DFT results

Ca₄Ag₃In(11-20) (R-3m, #166); the study of adsorption in HSE06 (starting from r2SCAN's structures); DFT-HSE06 adsorption energy of atomic sulfur -2.045 eV